Simulation summary

At the r2SCAN+rVV10 level, a single Mo adatom on Cu(111) with Pd in a quarter of its top layer (remark: not checked against measurements; the added element's arrangement is assumed) shows an adatom migration barrier for hopping in the most favourable direction of 0.122 eV.